Computed values

fcc Rh Σ9 (114)[1-10] symmetrical tilt grain boundary with F impurity, one solute atom per 1.23 nm² | RPBE (remark: only its sign in r2SCAN was checked against measurements; the fracture surfaces are metastable) | Rice-Wang change in the work of separation per solute atom (negative if embrittling) (solute left where the cleavage finds it): -2.97 eV
Mo (bcc) sigma-5 (210)[001] symmetric tilt boundary containing Ge, one solute atom per 0.89 nm² | DFT-PBEsol (remark: only its sign in r2SCAN was checked against measurements) | Rice-Wang change in the work of separation per solute atom (negative if embrittling) (solute at its most stable site on either fracture surface): -1.22 eV
Al at the Ir(111)‖3C-SiC(111) coincidence interface, SiC being Si-terminated, one solute atom per 0.77 nm², matched at 4:3 surface cells, rotated by 30°, SiC strained by 1.9% and 1.9% | DFT-PBEsol (remark: the same calculation in r2SCAN missed its lab check; an idealized interface, with no sites tried inside the SiC; the conductor would break within itself first) | Rice-Wang change in the work of separation per solute atom (negative if embrittling) (solute on the Ir fracture surface): -0.04 eV
grain-boundary Ti in fcc Cu (Σ17 symmetric tilt, (410) plane, [001] axis), one solute atom per 0.79 nm² | DFT (r2SCAN) (remark: only its sign was checked against measurements) | Rice-Wang change in the work of separation per solute atom (negative if embrittling) (solute left where the cleavage finds it): 0.99 eV | change in the work of separation per area (solute left where the cleavage finds it): 0.20 J/m²
B-for-Si substitution at the β-Si3N4(0001)/Si-terminated CoSi2(111) CSL interface, one solute atom per 0.49 nm², matched at 4:1 surface cells, rotated by 0°, Si3N4 strained by -1.2% and -1.2% | DFT (r2SCAN) (remark: this method missed its lab check; an idealized interface, with no sites tried inside the Si3N4; the fracture surfaces are metastable) | Rice-Wang change in the work of separation per solute atom (negative if embrittling) (solute on the CoSi2 fracture surface): 0.43 eV | change in the work of separation per area (solute on the CoSi2 fracture surface): 0.14 J/m²
nitrogen at the coherent interface between Ir(111) and Ru(0001), one solute atom per 0.77 nm², matched at 1:1 surface cells, rotated by 0°, Ru strained by 0.5% and 0.5% | DFT (r2SCAN) (remark: this method missed its lab check; an idealized interface, with no sites tried inside the Ru; the conductor would break within itself first) | Rice-Wang change in the work of separation per solute atom (negative if embrittling) (solute on the Ru fracture surface): -3.36 eV | change in the work of separation per area (solute on the Ru fracture surface): -0.70 J/m²
interstitial N at the Σ5 (310)[001] symmetric tilt grain boundary in θ-CuAl2, one solute atom per 0.91 nm² | RPBE (remark: not checked against measurements) | Rice-Wang change in the work of separation per solute atom (negative if embrittling) (solute left where the cleavage finds it): -0.22 eV
Ru at the coincidence interface of Ir(111) with Ti-terminated TiN(111), one solute atom per 1.02 nm², matched at 16:13 surface cells, rotated by 13.9°, TiN strained by 0.8% and 0.8% | DFT-PBEsol (remark: the same calculation in r2SCAN missed its lab check; an idealized interface, with no sites tried inside the TiN; the conductor would break within itself first) | Rice-Wang change in the work of separation per solute atom (negative if embrittling) (solute on the TiN fracture surface): 0.62 eV